[HISS] Ga_Si near the SiO₂/Al₀.₂₅Ga₀.₇₅N heterointerface on the polar faces, 1.2 Å into the amorphous SiO2 from interface 2, the N face, (000-1), of Al0.25Ga0.75N against SiO2, at a site bonded to 1 N + 3 O (remark: one site in one model; includes a wider rearrangement of the stack; involves a charge at which the stack's own anions bond to each other; the same calculation in HSE06 missed its lab check): U_eff = E(q+1) + E(q−1) − 2E(q) at q = 0 = -1.45 eV
[HSE06 on r2SCAN geometries] amorphous In-Zn-O with In:Zn = 1:1, H atom (neighbours Zn at 1.67 Å (which has 2 O), In at 1.91 Å (5 O); nearest O at 2.51 and 2.54 Å) at an O vacancy with one H 2.0 Å away (charge -1; as H on metal; the missing O was bonded to 3 In and 1 Zn; the metals nearest to the vacant site are Zn at 1.5 Å, In at 2.0 Å, In at 2.3 Å, In at 2.8 Å and In at 3.0 Å) (remark: such values missed their lab check, which had only other elements; a learned potential made the glass; it may ionize in a larger cell; metals trap two of the electrons, and in HSE06 such forms are almost never as stable as charge +1; the sign means little, as η is near 1): ²H C_Q = 0.043 MHz, EFG tensor asymmetry = 0.99
[LDA on PBEsol geometries] amorphous Ti54N36O10, melt-quenched (remark: one sample is partly crystalline; a learned potential made the glass): D(EF) = 0.52 states/(eV atom)
[hybrid DFT (HSE06)] magnesium oxide, Na-Na pair (Na_Mg–Na_Mg), charge 0, spin 1, about D2h symmetry, nucleus: Mg with 6 O at 2.03 to 2.12 Å, 2.05 Å from the atom with the most spin, mean of 4 alike (remark: HSE06, which gave the structure, may spread the hole too far; the isotropic part lacks core polarization): ²⁵Mg Fermi contact term a_iso = 2.60 MHz, anisotropic ²⁵Mg hyperfine coupling constant b (A∥ = a + 2b) = -0.26 MHz
[DD-PBE0 on r2SCAN geometries] extra Au atom in OSG (SiCOH) in which one quarter of the bridges are CH₂, mean over cells' lowest sites (remark: not checked against measurements; the glass is a bond-switching model): (-/0) thermodynamic transition level above the valence band edge = 4.45 eV
[DFT (r2SCAN)] titanium aluminide (space group P4/mmm), L10 structure, in uniaxial strain normal to (001), lateral lattice held (remark: not checked against measurements; run without spin, though a magnetic state lies lower at the highest stress; approximate; only a few wavevectors were tested): ideal strength (true stress, limited by phonon instability) = 9.00 GPa, tensile engineering strain at first instability = 5.4 %
[r2SCAN on r2SCAN+rVV10 geometries] a-SiOₓ (x = 1.5, Si₄₄O₆₆ model), one Ar atom, at one cell's lowest site, centred 3.36 Å from the nearest atom of the undisturbed glass, closest contact Ar to O 3.38 Å (remark: not checked against measurements; the glass is a bond-switching model): solution energy E_sol (gas-phase reference, negative = bound) = -0.11 eV
[r2SCAN+rVV10 on rev-vdW-DF2 geometries] bare Ag(111) substrate, ordered monolayer of the sulfonic acid C10H5F17O3S (R-SO3H → RSO3* + ½ H2, R = 1H,1H,2H,2H-perfluorodecyl), 2.78 molecules per nm², 1 per cell (remark: not checked against measurements): ΔE_rxn per molecule (vs uncoated surface + gas, negative if favourable) = -1.97 eV, work function of the surface without the monolayer = 4.53 eV
[r2SCAN on HSE06 geometries] β-Ga2O3 (space group C2/m), Hf on Ga's site next to Mg on Ga's site, charge +1, spin 1/2, on the Ga site with 6 O at a mean 2.00 Å and the Ga site with 6 O at a mean 2.00 Å, about C1 symmetry, nucleus: O with 3 Ga at 1.84 to 1.96 Å, 3.03 Å from the atom with the most spin (remark: in a test radical the isotropic part was over 25% off the all-electron value): Fermi contact hyperfine coupling a_iso of ¹⁷O = -7.22 MHz, A_dip(¹⁷O) (A∥ = A_iso + 2A_dip) = -7.40 MHz
[harmonic transition-state theory on rev-vdW-DF2] the reaction Pt(CH2)(CH3)(cod)* → Pt(CH3)(cod)* + CH2* on Pt(111), cod: 1,5-cyclooctadiene (remark: this method missed its lab check on barriers): log10 of the backward rate constant in site⁻¹ s⁻¹ at 300 °C and unit coverages = 6.1
[rev-vdW-DF2 with HSE06 band edges] zinc-blende ZnS (space group F-43m), F on S's site, with the pure elements as reservoirs (remark: not checked against measurements): defect formation energy at mid-gap = -0.86 eV, q minimizing the formation energy E_f(q) at EF = Eg/2 above the VBM = 1 e
[optB88-vdW//rev-vdW-DF2] reaction Co(iPr-dad)2* → Co(CH3CH(CH3)NCHCNCH(CH3)CH3)(iPr-dad)* + H* on Co/Si-terminated CoSi(100) precovered with 1.9 N(CH3)2 per nm², 1.56 nm² cell, iPr-dad: 1,4-diisopropyl-1,4-diazabutadiene (remark: the same calculation in rev-vdW-DF2 missed its lab check on clean surfaces' barriers): reaction barrier measured from the adsorbed reactant = 0.48 eV, transition-state destabilization relative to the clean surface, both energies referenced to the gas (positive = less stable) = 0.33 eV